| crystal | symmetry | functional | V/N [Å3/atom] |
|---|---|---|---|
| monoclinic ordered TaSe₀.₇₅S₁.₂₅ | Cm | rVV10 | 22 |